{"compound": "Au3TiTe4", "space_group": "P-43m", "system": "(100) surface", "method": "r2SCAN+rVV10", "surface energy per unit area [J m-2]": 0.45}
{"compound": "NaGeBO₄", "space_group": "No. 82", "system": "(101) surface plane", "method": "r2SCAN", "remark": "may be polar", "surface energy per unit area [J m-2]": 0.98}
{"compound": "L10 CoPt", "system": "(101) surface plane", "method": "r2SCAN", "surface energy per unit area [J m-2]": 1.83}
{"compound": "Sc₃CdN", "space_group": "No. 221", "system": "(210) surface plane", "method": "r2SCAN", "surface energy per unit area [J m-2]": 1.86}
{"compound": "Zr₆ON₂", "space_group": "No. 58", "system": "(112) surface plane", "method": "r2SCAN", "surface energy per unit area [J m-2]": 1.88}
{"compound": "Mg2Si2Sb3P", "space_group": "C2", "system": "(111) surface", "method": "r2SCAN", "remark": "may be polar", "surface energy per unit area [J m-2]": 0.71}
{"compound": "NiMnF6", "space_group": "R-3", "system": "(01-12) surface", "method": "r2SCAN+U", "surface energy per unit area [J m-2]": 0.47}
{"compound": "La₄O", "space_group": "No. 221", "system": "(221) surface plane", "method": "r2SCAN+rVV10", "surface energy per unit area [J m-2]": 0.98}